GaInTeSe, 2D form | DFT-PBE (remark: doubtful: it includes the strain energy of another functional's geometry) | formation enthalpy -0.40 eV/atom
Cu, thin (111)-oriented layer, approximately 8 Å thick | DFT-PBEsol | E_vac − EF 4.91 eV